Compound; Symmetry; System; Functional; Remark; Smallest-magnitude principal value of the ⁷³Ge hyperfine tensor [MHz]; Principal HFCC A(⁷³Ge), intermediate in magnitude [MHz]; Largest-magnitude principal value of the ⁷³Ge hyperfine tensor [MHz]
argutite (GeO₂); -; oxygen-site nitrogen, charge 0, spin 1/2, about C2v symmetry, nucleus: Ge with 6 O at 1.88 to 1.91 Å, 4.35 Å from the atom with the most spin; HSE; the isotropic part lacks core polarization; 1.16; 1.17; 1.26
zinc-blende SiGe; F-43m; vacancy of Si next to interstitial H, an ordered alloy, charge -2, spin 1/2, about Cs symmetry, nucleus: Ge with 4 Si at 2.41 to 2.43 Å, 4.17 Å from the atom with the most spin, mean of 2 alike; HSE; the isotropic part lacks core polarization; -9.49; -9.83; -15.0
diamond-cubic Ge; Fd-3m; vacancy of Ge next to a vacancy of Ge, at the measured lattice, charge -1, spin 1/2, about Cs symmetry, nucleus: Ge with 3 Ge at 2.47 to 2.49 Å, 4.39 Å from the atom with the most spin; HSE; "this charge is never the stable one; may be spin-contaminated; the isotropic part lacks core polarization"; 113; 114; 140